First-principles data

Ti$_5$Si$_3$ (pentatitanium trisilicide) (space group P6$_3$/mcm), Fe diffusion via vacancies, on the Ti sublattice, in a pair with one Ti vacancy / optB86b-vdW on r²SCAN geometries (remark: not checked against measurements) / solute-vacancy binding energy (positive if they attract) 0.00 eV
zinc-blende InP (space group F-43m), Cr on In's site, net spin 2 μB at charge +1 and 3 μB at charge 0 / DFT (r2SCAN) (remark: may be a broken-symmetry spin state; from an extrapolated curve; such barriers missed their lab check, and real ones can be far lower) / classical capture barrier from the configuration-coordinate curves (electron capture at charge +1) 0.35 eV
amorphous SiO$_2$ slab bearing 4.1 OH per square nanometer of surface, band of the Si-O stretch of OH bonded to Si (mixed with the motion of the slab's own bonds; the lower in wavenumber of 2 such; 4 modes per cell) at the reacting site before the step O-H* + Hf(NEtMe)4 → O-Hf(NEtMe)3* + HNEtMe, 1.5 nm² surface cell / rev-vdW-DF2 (remark: one small patch, and a learned potential made the glass) / mean length of the stretching bonds 1.635 Å
monoclinic hafnium(IV) oxide (space group P2$_1$/c), complex formed by a missing O atom and N at the O position, at O sites with 4 Hf neighbors (average 2.20 Å) and 3 Hf neighbors (average 2.08 Å), spin moment 0 μB in the +1 charge state and 1 μB in the 0 charge state / DFT (r2SCAN) (remark: the host also self-traps holes; such energies were too low in their lab check) / vertical emission energy if radiative (hole capture at charge 0) 2.12 eV / vertical photoionization energy (hole release from charge +1) 4.33 eV
AlCl* on Al-terminated Ni$_2$Al$_3$(10$\bar{1}$1) / r²SCAN+rVV10//rev-vdW-DF2 (remark: the same calculation in rev-vdW-DF2 missed its lab check on binding energies) / harmonic free energy of adsorption at 10 Pa (200 °C) -1.43 eV / harmonic free energy of adsorption at 10 Pa (300 °C) -1.20 eV / harmonic free energy of adsorption at 10 Pa (400 °C) -0.96 eV
wurtzite GaN (space group P63mc), Be on Ga's site next to P on N's site, charge +1, C1 symmetry, local vibrational mode: the 7th highest of 8, in a phonon gap / DFT (r2SCAN) (remark: its lab check passed, but had no case like this) / harmonic wavenumber 422 cm-1
zircon (ZrSiO$_4$), complex formed by a missing Si atom and P at the Si position, charge 0, spin 1/2, about Cs symmetry, nucleus: Si with 4 O at 1.62 to 1.64 Å, 4.32 Å from the atom with the most spin, mean of 2 alike / PBEsol on HSE06 geometries (remark: the isotropic part lacks core polarization) / isotropic ²⁹Si hyperfine coupling a 0.68 MHz / axial ²⁹Si hyperfine coupling b (A∥ = a + 2b) -0.13 MHz
single Ca atom on unsupported 1H-phase MoSe$_2$ monolayer with a Mo vacancy and three of the Se atoms bonded to it also missing, cut from the upper face / rev-vdW-DF2 on r²SCAN+rVV10 geometries (remark: not checked against measurements; the saddle is unconfirmed; leaving the opening costs more) / barrier to pass through the sheet from where it lands (from above) 1.04 eV / barrier to pass through the sheet from where it lands (from below) 0.60 eV
amorphous InGaO_x (In/Ga = 3/1), In atom (bonded to 6 O; 3.58 Å from the defect) at interstitial H (charge -1; as a hydroxyl; nearest metals Ga at 2.4 Å, In at 2.6 Å, In at 2.7 Å, In at 2.8 Å and In at 2.9 Å) / DFT (r2SCAN) (remark: not checked against measurements; a learned potential made the glass; metals trap two of the electrons, and in HSE06 such forms are almost never as stable as charge +1; includes a lasting rearrangement of the glass; without the cell's charged background, about 0.2 eV higher per unit of positive charge; with the core hole its sign may differ) / initial-state In 1s binding-energy shift (relative to its element's mean in the defect-free film) -0.01 eV / initial-state In 1s binding-energy shift (relative to the same atom without the defect) 0.06 eV
one Sr atom on free-standing pristine monolayer 1T-SnS2 / rev-vdW-DF2 on r²SCAN+rVV10 geometries (remark: not checked against measurements; at its deepest site an atom of Sn is displaced; a lower state that displaces an atom of the sheet isn't counted) / barrier to pass through the sheet from its deepest site 1.98 eV
gas-phase ligand-exchange reaction ScH$_2$Br + AlH$_3$ → ScH$_3$ + AlH$_2$Br / PW6B95-D3(BJ)//ωB97X-D3(BJ) (remark: not checked against measurements) / reaction enthalpy at 298 K 71.9 kJ/mol
hydroxylated α-Al2O3(0001), with 15.3 bridging OH per nm², reaction O-H* + (O)2Ta(NMe2)3* → (O)3Ta(NMe2)2* + HNMe2 (later ligand exchange; following O-H* + Ta(NMe2)5 → O-Ta(NMe2)4* + HNMe2 and then O-H* + O-Ta(NMe2)4* → (O)2Ta(NMe2)3* + HNMe2; the grafted Ta is bonded to two O and one OH of the surface), 1.37 nm² cell / RPBE//r²SCAN+rVV10 (remark: r2SCAN+rVV10 missed its lab check on barriers; the path ends above the lowest product, and the step's own rise may be far lower) / overall barrier (largest rise from any state to a later one, desorption included) 0.56 eV
HfO$_2$/SiO$_2$ bilayer on (110) silicon, Hf atom (bonded to 5 O at 1.98 to 2.15 Å; 2.0 Å from the defect's centre; 0.2 Å into the amorphous SiO2 from the SiO2/HfO2 interface nearest the channel's upper face) at an O vacancy (charge 0; 1.5 Å into the amorphous HfO2 from the SiO2/HfO2 interface nearest the channel's upper face) in a stack / PBEsol ΔSCF on HSE06 geometries (remark: atoms' shifts narrowly missed their lab check; one small model of the interface; without the defect, a final state kept from drawing electrons into an empty level; a final state kept from drawing electrons into an empty level; the frozen core made Hf's shifts 21% too large in test molecules) / core-level Hf 4f binding-energy shift (relative to the same atom without the defect) -0.51 eV / initial-state part of the Hf 4f shift (relative to the same atom without the defect) -0.12 eV / final-state (screening) part of the Hf 4f shift (relative to the same atom without the defect) -0.39 eV
otherwise H-terminated diamond(001)-(2×1) surface, reaction H(g) + CH3* → CH4(g) (abstraction by a radical) at a surface C atom, H on an adjacent C, 1.01 nm² surface cell / RPBE//r²SCAN+rVV10 (remark: r2SCAN+rVV10 missed its lab check on barriers) / activation barrier (from the adsorbed state) 1.10 eV / transition-state energy (relative to the separated reactants) 1.15 eV / reverse barrier (from the adsorbed products) 2.43 eV / overall barrier (largest rise from any state to a later one, desorption included) 1.15 eV
In2O3 (Ia-3) with Br on 4.17% of the O sites (1.9×10²¹ cm⁻³), periodic array of neutral dopants, at the undoped r2SCAN lattice, no spin-orbit coupling / DFT (r2SCAN) (remark: the same calculation in HSE06 missed its lab check) / computed change in the band gap (undoped host with as many electrons in jellium) -0.041 eV / rise of the absorption edge (undoped host with as many electrons in jellium) 1.685 eV / optical effective mass (undoped host with as many electrons in jellium) 0.462 m_e / unscreened plasma energy (undoped host with as many electrons in jellium) 2.39 eV
the reaction Mo((CH3)3CN)2Cl2(g) + chd(g) → Mo(s) + C6H6(g) + 2 CH3C(CH2)CH3(g) + H2(g) + N2(g) + 2 HCl(g), chd: 1,3-cyclohexadiene / ωB97M(2) with measured sublimation enthalpies (remark: the same calculation in ωB97M-V missed its lab check) / reaction enthalpy at 298 K 1.52 eV
hydroxylated ZnO(0001) (wurtzite) with 5.6 μ-OH per nm², reaction O-H* + SnCl4 → O-SnCl3* + HCl (first ligand exchange), cell area 1.08 nm² / r²SCAN+rVV10 (remark: other bonds change too; the polar slab has an unscreened field) / highest occupied level of the slab (after the step, with any gaseous product gone, relative to vacuum) -6.17 eV / lowest unoccupied level of the slab (after the step, with any gaseous product gone, relative to vacuum) -4.57 eV / change in the cell's outward dipole (after the step, with any gaseous product gone, from the surface before the step) -1.16 e Å
hexagonal boron nitride, complex formed by O at the N position and Al at the B position, at the measured lattice, charge +1, atom: N with 2 B at 1.40 to 1.42 Å and 1 Al at 1.74 Å, 1.7 Å from the defect / r²SCAN ΔSCF (remark: such values missed their lab check) / core-level N 1s binding-energy shift (relative to the perfect crystal) -0.28 eV / initial-state part of the N 1s shift (relative to the perfect crystal) -0.28 eV / final-state (screening) part of the N 1s shift (relative to the perfect crystal) 0.00 eV
ZrO$_2$, tetragonal, S.G. P42/nmc, cation sites 6.25% Sr and 12.5% Nb, no applied stress, one SQS realization with cell contents Zr$_{26}$Nb$_4$Sr$_2$O$_{64}$ / DFT-LDA (remark: not checked against measurements) / computed band gap (counting any defect levels) 2.85 eV
amorphous InGaZnO_x (In/Ga/Zn molar ratio 5/1/3), O atom (neighbours Zn at 1.91 Å (which has 4 O), In at 2.08 Å (5 O), Zn at 2.21 Å (4 O), In at 2.25 Å (6 O); 2.56 Å from the defect) at an O vacancy holding one H (charge -1; as H on metal; the missing O was bonded to 3 In and 1 Zn; nearest metals In at 1.6 Å, In at 2.0 Å, Zn at 2.1 Å, In at 2.7 Å and In at 3.4 Å) / DFT (r2SCAN) (remark: such values missed their lab check; a learned potential made the glass; it may ionize in a larger cell; metals trap two of the electrons, and in HSE06 such forms are almost never as stable as charge +1; the sign means little, as η is near 1) / quadrupole coupling C_Q of ¹⁷O -4.57 MHz / field-gradient asymmetry η 1
the reaction SiH3N(CH3)2* → N(CH3)2* + SiH3* on Mo/Si-terminated tetragonal MoSi2(110) / rev-vdW-DF2 / N-Si distance in the transition state (breaking bond) 2.58 Å / magnitude of the transition state's imaginary frequency (rigid slab) 183 cm-1 / net Bader charge on the adsorbate in the transition state -0.52 e / zero-point correction to the forward barrier -0.03 eV
RhSi (rhodium monosilicide) (space group Pnma), Pt at the Rh position / optB86b-vdW on r²SCAN geometries (remark: not checked against measurements) / solution energy (against bulk Pt and bulk Rh) 0.16 eV
surface-hydroxylated bixbyite-structured Y$_2$O$_3$(111) bearing 3.1 bridge-bonded OH per nm², C atom (in C2H6In; bonded to 3 H and In; C-In 2.17 Å) of the adsorbed product of the step O-H* + InMe3 → O-InMe2* + CH4, surface coverage 0.52 nm⁻² / HSE06 ΔSCF on r²SCAN+rVV10 geometries (remark: not checked against measurements; the product may have lower forms) / core-level C 1s binding-energy shift (relative to C bonded to 3 H and In in gaseous InMe3) -1.67 eV
elementary step Mo(NH3)(CO)6* → Mo(CO)6* + NH3* on the Mo/N termination of β-Mo2N(001) / harmonic transition-state theory on rev-vdW-DF2 (remark: this method missed its lab check on barriers; only an estimate, as no saddle converged) / log10 of the forward rate constant in s⁻¹ (200 °C) 9.0 / log10 of the forward rate constant in s⁻¹ (300 °C) 10.1 / log10 of the forward rate constant in s⁻¹ (400 °C) 10.9